DFT results

r²SCAN+rVV10 gives BaHfSe3 [P-1] an electron density of states mass of 0.28 m_e, an effective density of conduction states at 300 K of 3.6e+18 per cm³, a distance to the next conduction band of 1.53 eV, a hole mass of 0.62 m_e, a hole density of states mass of 1.4 m_e and an effective density of valence states at 300 K of 4.1e+19 per cm³. r²SCAN+rVV10 gives Tl3RuCl7 [Cm] an electron density of states mass of 13 m_e, an effective density of conduction states at 300 K of 1.2e+21 per cm³, a distance to the next conduction band of its spin of 0.00 eV, a hole mass of 11 m_e, a hole density of states mass of 9.3 m_e and an effective density of valence states at 300 K of 7.2e+20 per cm³. r²SCAN gives NaInCl2F2 [P2/c] an electron density of states mass of 0.56 m_e, an effective density of conduction states at 300 K of 1e+19 per cm³, a distance to the next conduction band of 0.79 eV, a hole mass of 2.5 m_e, a hole density of states mass of 6.5 m_e and an effective density of valence states at 300 K of 4.2e+20 per cm³. r²SCAN+U predicts that NiMn2(PO4)3 [C2] has an electron density of states mass of 2.2 m_e, an effective density of conduction states at 300 K of 8.4e+19 per cm³, a distance to the next conduction band of its spin of 0.23 eV, a hole mass of 2.7 m_e, a hole density of states mass of 5.7 m_e and an effective density of valence states at 300 K of 3.4e+20 per cm³. r²SCAN+rVV10 gives PrNdH2I4 [P-6m2] an electron density of states mass of 4.0 m_e, an effective density of conduction states at 300 K of 2e+20 per cm³, a distance to the next conduction band of 0.25 eV, a hole mass of 1.2 m_e, a hole density of states mass of 1.5 m_e and an effective density of valence states at 300 K of 4.6e+19 per cm³. r²SCAN+rVV10 predicts that Ra3SeS2 [P-3m1] has an electron density of states mass of 1.1 m_e, an effective density of conduction states at 300 K of 2.8e+19 per cm³, a distance to the next conduction band of 1.34 eV, a hole mass of 1.3 m_e, a hole density of states mass of 4.2 m_e and an effective density of valence states at 300 K of 2.2e+20 per cm³. r²SCAN+rVV10 gives Cs2NpSe2Br2 [I4/mmm] an electron density of states mass of 9.4 m_e, an effective density of conduction states at 300 K of 7.3e+20 per cm³, a distance to the next conduction band of its spin of 0.01 eV, a hole mass of 0.68 m_e, a hole density of states mass of 1.6 m_e and an effective density of valence states at 300 K of 5.1e+19 per cm³. r²SCAN predicts that BaTc(PO4)2 [C2/m] has an electron density of states mass of 9.8 m_e, an effective density of conduction states at 300 K of 7.6e+20 per cm³, a distance to the next conduction band of its spin of 0.14 eV, a hole mass of 4.7 m_e, a hole density of states mass of 6.4 m_e and an effective density of valence states at 300 K of 4.1e+20 per cm³. r²SCAN+rVV10 gives RbBePuSe3 [P21/m] an electron density of states mass of 14 m_e, an effective density of conduction states at 300 K of 1.3e+21 per cm³, a distance to the next conduction band of its spin of 0.00 eV, a distance to the conduction bottom of the other spin of 1.14 eV, a hole mass of 3.9 m_e and a hole density of states mass of 5.1 m_e. r²SCAN predicts that KSb(SO4)2 [P21/c] has an electron density of states mass of 6.7 m_e, an effective density of conduction states at 300 K of 4.3e+20 per cm³, a distance to the next conduction band of 0.00 eV, a hole mass of 24 m_e, a hole density of states mass of 18 m_e and an effective density of valence states at 300 K of 1.9e+21 per cm³. r²SCAN+rVV10 predicts that Rb2KEuCl6 [R-3m] has an electron density of states mass of 5.1 m_e, an effective density of conduction states at 300 K of 2.9e+20 per cm³, a distance to the next conduction band of its spin of 4.61 eV, a distance to the conduction bottom of the other spin of 3.96 eV, a hole mass of 4.1 m_e and a hole density of states mass of 4.1 m_e. r²SCAN gives Ca7H12Cl2 [P-6] an electron density of states mass of 5.5 m_e, an effective density of conduction states at 300 K of 3.3e+20 per cm³, a distance to the next conduction band of 0.08 eV, a hole mass of 5.2 m_e, a hole density of states mass of 11 m_e and an effective density of valence states at 300 K of 8.8e+20 per cm³.